Calculated properties

With r²SCAN+rVV10, we obtain for the etch step (*Si)GeH(OH)2 → *Si(OH) + GeH(OH)(g) (GeH(OH) leaving) on Si(111), with one H on each top Si atom (1.15 nm² cell) (remark: its k-points omit Γ, so the gap may be too wide) an energy of the highest occupied state of the initial slab, referenced to vacuum of -5.11 eV, a vacuum-referenced lowest unoccupied eigenvalue of the slab prior to the step of -3.68 eV and an E$_{HOMO}$ of the reacted slab (E$_{vac}$ = 0, any gas product removed) of -4.98 eV. With r²SCAN+rVV10, we obtain for the zinc-blende phase of Al$_{0.67}$Sc$_{0.33}$N in which magnesium substitution for 12.5% of the cations is compensated by vacancies on 4.17% of the nitrogen sublattice (stress-free, one quasi-random Al26Sc16Mg6N46 cell) an effective coordination number of aluminum of 3.8, an average bond distance of Al to its bonded neighbors of 1.901 Å, an effective coordination number of scandium of 4.0, an average bond distance of Sc to its bonded neighbors of 2.079 Å, an effective coordination number of magnesium of 3.3 and an average bond distance of Mg to its bonded neighbors of 2.030 Å. Calculations on the reaction Ru(EtCp)2 → C14H17Ru* + H* (by C-H scission; Ru(EtCp)2 = bis(ethylcyclopentadienyl)ruthenium) at a full inhibitor layer of trimethoxy(propyl)silane (bound by Si(nPr)(OMe)3 → SiC5H13O2* + CH2O* + ½ H2; 2.0 per nm²) on clean (110) surface of molybdenum (1.54 nm² cell) with r²SCAN+rVV10 (remark: an unconfirmed saddle) yield a partial charge of the reacting Mo atom at the transition state from Bader analysis of 0.24 e, a partial charge of the reacting C atom at the transition state from Bader analysis of -0.34 e and a partial charge of the reacting H atom at the transition state from Bader analysis of -0.14 e. Calculations on N on O's site next to a vacancy of In in InGaZnO4 (P2/m) (Ga and Zn ordered in rows, charge +4, C1 symmetry, local vibrational mode: the 2nd highest of 5) with r2SCAN (remark: its lab check passed, but had no case like this; the structure may be metastable in r2SCAN) yield a Δω$_{harm}$ (¹⁴N → ¹⁵N at the defect N) of -24.3 1/cm. Calculations on Si at the Ga position complexed with a missing Ga atom (Si$_{Ga}$–v$_{Ga}$) in wurtzite gallium(III) nitride (P6$_3$mc, hexagonal) (charge +1, spin 3/2, about C1 symmetry, nucleus: Ga with 4 N at 1.93 to 1.94 Å, 1.94 Å from the atom with the most spin) with PBEsol on HSE06 geometries (remark: a state with opposed spins is lower; the ground state is unsure; the isotropic part lacks core polarization) yield a ⁶⁹Ga isotropic hyperfine coupling of -29.3 MHz and an anisotropic part (A∥ − a$_{iso}$)/2 of the ⁶⁹Ga hyperfine interaction of 1.11 MHz. With r2SCAN, we obtain for indium-doped 4H-SiC (P6_3mc) containing 1.0×10²¹ cm⁻³ of substitutional In_C (2.08% of that sublattice) (periodic array of neutral dopants, site beside 4 Si (hexagonal), at the undoped r2SCAN lattice, site symmetry 3m, no spin-orbit coupling) (remark: not checked against measurements; another form is close in energy, and other methods may prefer it) a calculated mean energy of the lowest minority-spin In p level in the gap (above the valence band edge) of 1.29 eV, a calculated bottom of the lowest minority-spin In p level in the gap (above the valence band edge) of 1.23 eV, a calculated top of the lowest minority-spin In p level in the gap (above the valence band edge) of 1.32 eV, a filling of the lowest minority-spin In p level in the gap of 100 % and a share on In of the lowest minority-spin In p level in the gap of 30 %. Calculations on an O atom (neighbours Ga at 1.85 Å (which has 4 O), Ga at 1.88 Å (4 O), Ga at 1.92 Å (4 O); 3.63 Å from the defect) at an O vacancy holding one H (charge 0; as H on metal; the missing O was bonded to 3 Ga; nearest metals Ga at 1.7 Å, Ga at 1.9 Å, Ga at 2.1 Å, Ga at 2.8 Å and Ga at 3.1 Å) in Ga$_2$O$_3$ (amorphous) with LAK on r²SCAN geometries (remark: not checked against measurements; a learned potential made the glass; this form is never the stable one in HSE06) yield a ¹⁷O isotropic hyperfine coupling constant of -117 MHz, a smallest-magnitude ¹⁷O A-tensor principal component of -106 MHz, an intermediate-magnitude principal value of the ¹⁷O hyperfine tensor of -106 MHz and a ¹⁷O hyperfine coupling A$_{zz}$ (largest-magnitude principal value) of -138 MHz. Calculations on Ta at the Li position (Ta$_{Li}$) in ferroelectric LN with HSE06 (remark: this charge state isn't settled) yield a minimum Ta–O interatomic distance in charge state +4 of 1.92 Å, a Ta dopant offset from the lattice site at q = +4 of 0.05 Å, a minimum Ta–O interatomic distance in charge state +3 of 1.92 Å, a Ta dopant offset from the lattice site at q = +3 of 0.07 Å, a minimum Ta–O interatomic distance in charge state +2 of 2.03 Å and a Ta dopant offset from the lattice site at q = +2 of 1.66 Å. Calculations on gaseous WPhF4 (name: tetrafluoro(phenyl)tungsten) with ωB97M-V//ωB97X-D3(BJ) (remark: not checked against measurements) yield an adiabatic ionization energy (AIE) of 8.01 eV. With r²SCAN+rVV10, we obtain for polar orthorhombic (Pca21) Hf0.5Zr0.5O2 with S on 3.12% of the anion sites (stress-free, one quasi-random Hf16Zr16O62S2 cell) an ε$_r$^S (static, mean) of 23.9, a static dielectric tensor component ε$_{11}$ at fixed strain, with 1 along the long axis a of 21.3, a static dielectric constant along b at fixed strain of 25.2 and an ε$_{33}$^S (static, polar axis c) of 25.2. Calculations on aqueous-phase oxidation by the HO$_2$⁻ anion of the Si–H bond in SiGe modeled as a Si(GeH$_3$)F$_2$–H cluster (3 further explicit waters, etchant at 1 mol/L, multistep oxidation) with r²SCAN-D4/SMD//B3LYP-D4 (remark: this method missed its lab check) yield a Gibbs energy change ΔG for forming the prereaction complex from the separated reactants at 25 °C of 15.6 kJ mol⁻¹, a G$_{rel}$ of the intermediate (adduct, 25 °C, separated reactants as reference) of -52.6 kJ mol⁻¹, a relative Gibbs energy of TS2 at 25 °C (forming H-O, breaking Si-H and O-O, transferring H, separated reactants = 0) of -30.8 kJ mol⁻¹ and a G$_{rel}$ of the product complex (25 °C, reference: infinitely separated reactants) of -494.7 kJ mol⁻¹. Calculations on ZrO$_2$ (monoclinic, P21/c) (clamped to the polar phase's (111) plane at +2% biaxial strain, in its own lowest orientation) with r²SCAN+rVV10 yield an effective coordination number of zirconium of 6.7, an average bond distance of Zr to its bonded neighbors of 2.141 Å, an effective coordination number of oxygen of 3.4 and an average bond distance of O to its bonded neighbors of 2.138 Å. With LAK ΔSCF on r²SCAN geometries, we obtain for an In atom (neighbours O at 2.15, 2.17, 2.17, 2.19, 2.19 and 2.23 Å; nearest metal In at 3.19 Å; 2.63 Å from the defect) at interstitial H (charge +1; as a hydroxyl; nearest metals In at 2.6 Å, In at 2.6 Å, Ga at 2.8 Å, In at 2.8 Å and In at 3.2 Å) in amorphous In-Ga oxide (In:Ga = 3:1) (remark: not checked against measurements; a learned potential made the glass; includes a lasting rearrangement of the glass; without the cell's charged background, about 0.2 eV higher per unit of positive charge) an In 3d core-level shift (CLS) from the mean In binding energy in the pristine film of -0.10 eV. Calculations on the fragmentation of an isolated MoF$_5$(NCO) molecule into MoF$_5$⁻ and NCO upon electron attachment with ωB97M-V//ωB97X-D3(BJ) (remark: not checked against measurements; far from the other functionals) yield a reaction threshold energy from thermochemistry at 0 K of -1.17 eV. With PBEsol, we obtain for Cu$_2$Lu (Imma, orthorhombic) (r2SCAN structure, axes a < b < c) a (ρ₀λ)_a, constant mean free path of 8.49 ×10⁻¹⁶ Ω m², a ρλ along the b axis at constant λ of 15.3 ×10⁻¹⁶ Ω m², a (ρ₀λ)_c, constant mean free path of 15.4 ×10⁻¹⁶ Ω m² and a ρλ product (constant mean free path, from the direction-averaged conductivity) of 12.1 ×10⁻¹⁶ Ω m². Calculations on the gas-phase formation of W(SiH$_3$)Cl$_4$ and HCl from WCl$_5$ and SiH$_4$ by silylation with ωB97M-V//ωB97X-D3(BJ) (remark: not checked against measurements; strong spin-orbit coupling is left out) yield a H(TS) − H(separated reactants) at 298 K on the doublet (S = 1/2) surface of 109.7 kJ mol⁻¹. Calculations on wurtzite AlN containing 25 at.% ytterbium relative to total cations (stress-free, one quasi-random Al36Yb12N48 cell, single domain) with PBEsol (remark: not checked against measurements) yield a piezoelectric constant e$_{33}$ of 2.11 C m⁻², a piezoelectric constant e$_{31}$ of -0.75 C m⁻², a piezoelectric constant e$_{15}$ of -0.35 C m⁻² and a thin-film piezoelectric stress constant e31,f (clamped) of -1.83 C m⁻². With BEEF-vdW on rescaled rev-vdW-DF2 geometries, we obtain for substitutional Ta on one Si site 1.4 Å below the Si-terminated NiSi$_2$(111) surface (remark: the same calculation in rev-vdW-DF2 missed its lab check on pure metals) an energy to replace one silicon atom with tantalum using the elemental solids as reservoirs of 1.06 eV and a segregation energy ΔE$_{seg}$ referenced to a like site 4.6 Å beneath the surface (negative values favour this site) of 0.25 eV. Calculations on NH$_3$-promoted Si–N hydrolysis of the silicon nitride model cluster Si(NH$_2$)$_2$F-NHSiH$_3$ in water (3 further explicit waters, etchant at 1 mol/L, an alternative to the lowest path found, associative path) with ωB97M-V/C-PCM//B3LYP-D4 (remark: this method missed its lab check; ωB97M-V's Si-N barriers are far below those from measured etch rates) yield a Gibbs energy of activation at 25 °C taken as the largest increase from the reactants or any preceding minimum of 73.9 kJ mol⁻¹. Calculations on the reaction Ru(EtCp)2 → C14H17Ru* + H* (by C-H scission, on the surface's metal atoms; Ru(EtCp)2 = bis(ethylcyclopentadienyl)ruthenium) at a full inhibitor layer of hexanethiol (bound by HexSH → C6H13S* + ½ H2; 5.6 per nm²), less one molecule per cell, on clean TiN(100) (1.78 nm² cell) with r²SCAN+rVV10 (remark: not checked against measurements; from a constrained structure, not a true saddle) yield an E$_{TS}$ relative to the separated reactants of 2.66 eV, an activation barrier from the adsorbed state of 3.37 eV and an increase in TS energy caused by the inhibitor, relative to the uninhibited surface, each at its best site of 2.33 eV. With PBEsol, we obtain for vacancy-compensated Sr-doped HfO$_2$ in the antipolar Pbca structure, 3.12% Sr on cation sites, 1.56% V_O on O sites (clamped to the polar phase's (111) plane at -2% biaxial strain, in its own lowest orientation, one quasi-random Hf31SrO63 cell) (remark: not checked against measurements) a calculated bandgap (counting any defect levels) of 4.06 eV. With r²SCAN + harmonic transition-state theory, we obtain for an In DB (neighbors: 2 P, 1 O) near the Al$_2$O$_3$/InP(001) interface (In-terminated InP) (0.4 Å into the InP from interface 2, the lower cation-terminated (001) face of InP against Al2O3, total charge 0, reaction: In• + H2O → In-OH + H) (remark: one path at one site in one model; the released atom ends up bonded, not free; the products have a lower arrangement; only H's modes are counted; no tunnelling; not checked against measurements) a hydrogen/deuterium rate ratio of the back reaction at 125 °C of 2.2 and a hydrogen/deuterium rate ratio of the back reaction at 400 °C of 1.7. Calculations on aluminum at the coincidence interface joining Cu(111) to bcc Ta(110) (substituting on the most open Cu site, one solute atom per 0.78 nm², matched at 14:10 surface cells, rotated by 10.2°, Ta strained by 3.1% and -2.7%) with r2SCAN (remark: not checked against measurements; an idealized interface, with no sites tried inside the Ta) yield a segregation energy ΔE$_{seg}$ from a bulk Cu substitutional site (negative if bound) of -0.10 eV. Calculations on the cell's unreacted N-H bonds (11, held in place) around the step N-H* + Hf(NEtMe)4 → N-Hf(NEtMe)3* + HNEtMe on AlN(10-10) surface with each top-layer Al capped by one NH$_2$ and each top-layer N by one H (0.9 nm² cell) with PBEsol Born charges (remark: not checked against measurements; the product may have lower forms; rough, from few k-points) yield a sum of the infrared intensities of their stretching vibrations after the step, for light polarized along the surface normal of 115 km/mol. Calculations on the SiI/TiSi(210) adsorption system (Si-terminated surface, crystal axes chosen so that b < c < a) with rev-vdW-DF2 yield a net Bader charge of the adsorbate of -0.57 e, an adsorbate-induced work function change, one adsorbate per 0.97 nm² of 0.18 eV and a highest harmonic wavenumber of the adsorbate of 273 1/cm. With r²SCAN+rVV10 on rescaled PBEsol geometries, we obtain for a large monolayer island on the (100) surface of copper (Cu) (Fm-3m, cubic) (unreconstructed, Wulff shape at 0 K from the step along [010] and the step along [011]) (remark: this method missed its lab check) an island aspect ratio (maximum width/minimum width) of 1.30, a total length of steps along [010], normalized to the island perimeter of 12 % and a total length of steps along [011], normalized to the island perimeter of 88 %. With HSE06-D3(BJ)//r²SCAN+rVV10, we obtain for the reaction Al* + 3 F* + 3 Hhfac(g) → Al vacancy + Al(hfac)3(g) + 3 HF(g) at a top Al atom (originally bonded to 5 F) on fivefold-coordinated site on the α-AlF$_3$ (01-12) surface (1.92 nm² cell) (remark: r2SCAN+rVV10 missed its lab check on which materials etch) an overall reaction energy per removed atom of 3.77 eV. With LDA, we obtain for rutile TiO2 ((100) film at +1% biaxial strain, space group Pnnm) (remark: not checked against measurements) a strain energy E$_{strain}$ relative to the zero-stress cell of 6.3 meV per formula unit and a mean in-plane stress (positive for tension) of 3.3 GPa. Calculations on a C atom (in C12H31MoN4; bonded to 3 H and C; C-C 1.53 Å; one of 3 alike) of the adsorbed product of the step O-H* + Mo(NtBu)2(NMe2)2 → O-Mo(NtBu)(NHtBu)(NMe2)2* on α-cristobalite SiO$_2$(101) slab with single (Q3) silanols at a coverage of 4.9 nm⁻² (coverage 0.61 per nm²) with PBEsol ΔSCF on r²SCAN+rVV10 geometries (remark: its lab check passed, but had no case like this; the product may have lower forms) yield a C 1s binding energy (referenced to the vacuum level of the adsorbate-free surface, calibrated to one measured line) of 289.96 eV. Calculations on the vanadium–chromium neutral-atom pair in isolation (lowest electronic state found) with scalar-relativistic r²SCAN yield a highest occupied molecular orbital energy at a separation of 1.1 Å of -3.15 eV, a highest occupied molecular orbital energy at a separation of 1.2 Å of -3.23 eV, a highest occupied molecular orbital energy at a separation of 1.3 Å of -3.38 eV, a highest occupied molecular orbital energy at a separation of 1.4 Å of -3.46 eV, a highest occupied molecular orbital energy at a separation of 1.5 Å of -3.77 eV and a highest occupied molecular orbital energy at a separation of 1.6 Å of -4.13 eV. With optB88-vdW//rev-vdW-DF2, we obtain for the reaction MoO2Cl2* → MoO2Cl* + Cl* on Si-terminated tetragonal MoSi2(112) (remark: the same calculation in rev-vdW-DF2 missed its lab check) a transition-state energy relative to the adsorbed reactant of 0.22 eV and an apparent activation barrier, referenced to the gas-phase reactant of -2.80 eV. With HSE06, we obtain for interstitial H in a stack of amorphous SiO2 between TaN(001) electrodes with 4.0 more O per nm² (1.6 Å from the electrode's outer plane at interface 1, 8.0×10¹³ per cm²) (remark: one site in one model) a Bader electron transfer from the defect to the electrode of -0.33 and an atoms-in-molecules (AIM) net charge on the hydrogen atom of -0.46 e.